When a Ga vacancy in the interface region of an Al2O3 overlayer on Ga-terminated GaAs(001) (d = 0.8 Å from interface 1 on the GaAs side, upper GaAs (001) face with cation termination contacting Al2O3, 2×As + 2×O coordination) is calculated with DFT-r2SCAN (remark: one site in one model; includes a wider rearrangement of the stack; not converged with the cell's size; the same calculation in HSE06 missed its lab check), the (+1/-1) charge transition level above the VBM of GaAs is 0.01 eV.
We ran HISS on a near-interface arsenic vacancy in the HfO2/Ga-terminated GaAs(001) stack (interface 1 (HfO2 on the upper cation-terminated (001) face of GaAs), 4.7 Å into GaAs, bonded to 4 Ga) (remark: one site in one model; a metastable level in HSE06; not converged with the cell's size; the same calculation in HSE06 missed its lab check) and found that its (0/-1) charge transition level above the VBM of GaAs is 0.94 eV.